Formula, System, Functional, Remark, Result
otherwise H-terminated 3C-SiC(001)-(2×1) surface, "reaction SiH3* → SiH2* + H* (decomposition of an adsorbed fragment; the group's H moves to a surface Si atom that is bonded to its site) at the two atoms of one dimer (Si-SiH3 and bare Si), surface supercell of 1.52 nm²", HSE06-D3(BJ)//r²SCAN+rVV10, not checked against measurements, reaction energy ΔE -0.03 eV
amorphous Ga-Zn oxide (Ga:Zn = 1:5), "Zn atom (bonded to 4 O; to 5 O without the defect; 2.44 Å from the defect) at an O vacancy (charge +2; the missing O was bonded to 1 Ga and 3 Zn; nearest metals Zn at 2.0 Å, Zn at 2.4 Å, Zn at 2.6 Å, Ga at 2.6 Å and Zn at 3.0 Å)", DFT (r2SCAN), such values missed their lab check; a learned potential made the glass, ⁶⁷Zn NMR quadrupolar coupling parameter C_Q 28.7 MHz; electric field gradient asymmetry parameter 0.80
"1L Ga2S2Se (α-In2Se3 prototype, bottom→top S-Ga-Se-Ga-S)", "uniform polarization reversal at fixed lattice, at the transition state", r²SCAN+rVV10, not checked against measurements, longest Ga–Se bond length (6-fold coordinated Ga) 3.27 Å
N diffusion along the Σ7 (0001) twist grain boundary in hcp Ru, -, RPBE, the same calculation in r2SCAN missed its lab check, "segregation energy from the Ru lattice interior, most stable bulk site as reference (negative = stable segregation) -1.37 eV"
amorphous gallium zinc oxide with an atomic Ga:Zn ratio of 1:2, "Zn atom (neighbours O at 1.89, 1.90 and 1.95 Å; nearest metal Zn at 2.83 Å; 2.84 Å from the defect) at an O vacancy (charge +2; the missing O was bonded to 4 Zn; nearest metals Zn at 2.2 Å, Zn at 2.6 Å, Zn at 2.8 Å, Ga at 3.1 Å and Zn at 3.3 Å)", LAK ΔSCF on r²SCAN geometries, "not checked against measurements; a learned potential made the glass; includes a lasting rearrangement of the glass; without the cell's charged background, about 0.2 eV higher per unit of positive charge", Zn 2p binding energy relative to the average for zinc in the defect-free film 0.23 eV
gas-phase Ir(hfac)(CO)2 + SiH2Cl2 oxidative addition yielding IrH(SiHCl2)(hfac)(CO)2, hfac: hexafluoroacetylacetonate, ωB97X-D3(BJ), -, silicon–hydrogen distance across the broken bond in the product 2.62 Å; Mayer bond index for the cleaved Si-H bond in the product 0.08; distance between the newly bonded Ir and Si atoms in the product 2.32 Å; MBO(Ir–Si) for the new bond in the product 0.95; distance between the newly bonded Ir and H atoms in the product 1.60 Å; MBO(Ir–H) for the new bond in the product 0.82
InN(0001) surface with spectator H adatoms away from the reaction site, "reaction N2H4(g) + CH3* → N2H3* + CH4(g) (exchange with a surface group; the molecule's H atom bonds to the surface group's C atom, and the rest of the molecule stays on the surface) at a surface In atom, 0.75 ML H coverage, H on an adjacent In, 1.30 nm² surface cell", r²SCAN+rVV10, -, net Bader charge of the reacting In atom at the saddle point 1.55 e; net Bader charge of the reacting C atom at the saddle point -0.46 e; net Bader charge of the reacting N atom at the saddle point -0.84 e; net Bader charge of the reacting H atom at the saddle point 0.34 e
Si3N4 on polar Al0.25Ga0.75N surfaces, "N dangling bond (backed by two Si and one Al) (charge 0; spin moment 1 μB; 1.1 Å into the amorphous Si3N4 from the interface at the metal face (0001) of Al0.25Ga0.75N; nearest its centre are N at 0.0 Å, Si at 1.7 Å and Si at 1.8 Å) in a stack", PBEsol on HSE06 geometries, atoms' shifts narrowly missed their lab check; one small model of the interface; the carrier is trapped on other atoms nearby, initial-state Al 2p XPS shift produced by the defect at a single atomic site 3.2 Å from its center -0.04 eV; initial-state Si 2p XPS shift produced by the defect at a single atomic site 3.3 Å from its center -0.09 eV; initial-state N 1s XPS shift produced by the defect at a single atomic site 3.5 Å from its center -0.10 eV; initial-state Ga 2p XPS shift produced by the defect at a single atomic site 3.6 Å from its center -0.05 eV